DFT results

| Crystal | Symmetry | Case | Method | Remark | Result |
|---|---|---|---|---|---|
| (110) zinc blende InSb surface | F$\bar{4}$3m, no. 216 | 11.7 Å thick film | r2SCAN+rVV10 | doubtful: it includes the strain energy of another functional's geometry | E$_{surf}$ 0.5 J/m² |
| RuCo$_3$GeSi$_3$ | R3, no. 146 | Pd substitutional on Ru, 1 of 4 replaced | r2SCAN meta-GGA | doubtful: it includes the strain energy of another functional's geometry | substitution energy E$_{sub}$ 0.8 eV |
| (100) TaAs surface | I4$_1$md, no. 109 | 3.4 Å thick film | DFT-LDA | - | avg. NN distance r$_{NN}$ 2.496 Å; extent of the slab's atomic coordinates along the surface normal 4.867 Å; minimum nearest-neighbour distance 2.456 Å |
| CuPt-ordered InGaSb2 | R3m | (11-20) surface, 6.6 Å film | DFT-LDA | - | electronic density of states near the Fermi level (within about 0.2 eV) 0.093 states/eV per atom |
| LiAgCl$_2$ | R3m, no. 160 | Te substitutional on Cl (next to 1 Ag and 3 Li), 1 of 14 replaced | DFT-LDA | - | net spin magnetization integrated over the cell 1 μ_B; largest atomic spin magnetic moment 0.279 μ_B |
| (010) TaNb$_5$P$_6$ surface | Imm2, no. 44 | 10.0 Å thick film | r2SCAN meta-GGA | - | electronic density of states near the Fermi level (within about 0.2 eV) 0.475 states/eV per atom |
| (010) Hf$_3$ZrCN surface | Amm2, no. 38 | 3.8 Å thick film | DFT (PBE) | - | electron work function 3.1 eV |
| CsKRb$_2$Zr$_2$F$_{12}$ | P3m1, no. 156 | - | PET-MAD-S 1.6 (machine-learned potential) | - | formation energy per atom -3.7 eV per atom |
| SrNbO3 | R-3m | - | r2SCAN+rVV10 | - | electronic density of states near the Fermi level (within about 0.4 eV) 0.237 states/eV per atom |
| Pb4SSeTe2(010) surface | C2/m | 8.8-Å-thick slab | DFT (PBEsol) | - | VBM depth below vacuum 4.7 eV |
| Ga5AlSb6 | P3m1 | - | r2SCAN meta-GGA | - | lattice parameter along the a axis 4.342 Å; c lattice constant 21.26 Å |
| (010) In$_2$SnSiO$_7$ surface | Cm, no. 8 | 13.3 Å thick film | DFT (PBEsol) | - | E$_{surf}$ 1.0 J/m² |